DFT results

When MoNiAu2 intermetallic (P4mm) is calculated with r2SCAN, the formation energy from the elements is 0.1 eV atom⁻¹.
When the lead cadmium chloride PbCd5Cl12 (C2/m) is calculated with r2SCAN+rVV10, the formation energy from the elements is -1.4 eV atom⁻¹.
We ran r2SCAN+rVV10 on Ce2Ga2IBr (P3m1) and found that its formation energy from the elements is -1.3 eV atom⁻¹.
When ZrTaNb2 intermetallic (Fm-3m) is calculated with r2SCAN, the formation energy from the elements is 0.1 eV atom⁻¹.
When Cs3PuSb2Te6 (C2/m) is calculated with r2SCAN+rVV10, the formation energy from the elements is -0.9 eV atom⁻¹.
We ran r2SCAN on ScCo4Au intermetallic (F-43m) and found that its formation energy from the elements is -0.2 eV atom⁻¹.
We ran r2SCAN on the magnesium palladium telluride MgPdTe (F-43m) and found that its formation energy from the elements is -0.7 eV atom⁻¹.
We ran r2SCAN on TiGa3 intermetallic (I4/mmm) and found that its formation energy from the elements is -0.4 eV atom⁻¹.
When Co2MnSe6 (C2/m) is calculated with r2SCAN+rVV10, the formation energy from the elements is -0.4 eV atom⁻¹.
We ran r2SCAN on the yttrium nickel antimonide YNi5Sb3 (Cmcm) and found that its formation energy from the elements is -0.4 eV atom⁻¹.
When La2MgAg4Sn3 (P-4m2) is calculated with r2SCAN, the formation energy from the elements is -0.5 eV atom⁻¹.
We ran r2SCAN on Sr3PdAg3 (C2/m) and found that its formation energy from the elements is -0.4 eV atom⁻¹.
When the chromium selenide CrSe3 (P21/m) is calculated with r2SCAN+rVV10, the formation energy from the elements is -0.4 eV atom⁻¹.
When dioxygen monofluoride (Cm) is calculated with r2SCAN+rVV10, the formation energy from the elements is -0.1 eV atom⁻¹.
When Mg3ZnIn3 (Cmmm) is calculated with r2SCAN, the formation energy from the elements is -0.1 eV atom⁻¹.
We ran r2SCAN+rVV10 on RbTl2ZnCl5 (I4/mcm) and found that its formation energy from the elements is -1.6 eV atom⁻¹.